| Compound | Case | Functional | Remark | Solute contribution to the specific grain boundary resistance [fΩ m²] | Resistance–area product (RA) [fΩ m²] | Mean electron reflection probability [%] | Landauer conductance divided by cross-sectional area [×10¹⁵ S/m²] |
|---|---|---|---|---|---|---|---|
| Ru solute at the fcc Ir Σ5 (001) twist boundary | substitutional solute on the Ir site, 1.35 atoms nm⁻² | r2SCAN + Landauer transport | this method missed its lab check on pure metals' clean boundaries; may not be converged | 0.015 | 0.619 | 55.6 | 0.8992 |
| N at the Σ3 (111)[1-10] symmetric tilt grain boundary in bcc W | interstitial, 5.75 solute atoms per nm² | PBEsol + Landauer transport | the same calculation in r2SCAN missed its lab check on pure metals' clean boundaries; the functionals differ widely on the added resistance; may not be converged | 0.13 | 1.54 | 58.9 | 0.3822 |